Calculated properties

We ran r²SCAN+rVV10 on the band of the antisymmetric deformation of CH3 bonded to Si (2 modes per cell) at the reacting site before the step SiH2CH3* → SiH* + CH4(g) (at two bonded surface atoms (Si-SiH2CH3 and Si-H)) on Si(110) covered with hydrogen except at the reacting site (cell area 1.3 nm²) (remark: not checked against measurements; this method's intensities are noisy on Si and Ge, and weak ones by twofold or more) and found that its infrared intensity (per cell, field normal to the surface) is 3.5 km/mol.
When the band of the bend of OH bonded to Si (mixed with the Si-O stretch of OH bonded to Si; motion of the slab's own bonds; the lower in wavenumber of 2 such; one mode per cell) at the reacting site before the step O-H* + Si2Cl6 → O-Si(SiCl3)Cl2* + HCl (SiCl3 = trichlorosilyl) on amorphous SiO2 with 4.1 OH per nm² (1.5 nm² cell) is calculated with r²SCAN+rVV10 (remark: not checked against measurements; one small patch, and a learned potential made the glass; less sure, as it couples to atoms that were held), the infrared intensity (per cell, field normal to the surface) is 20 km/mol.